Calculations on Ag/AlSb(110) with DFT-r2SCAN yield an areal energy density of the interface of 0.69 J m-2.
Calculations on Y₃Si₅/AlGaSb₂(110) with DFT-r2SCAN yield an areal energy density of the interface of -0.15 J m-2.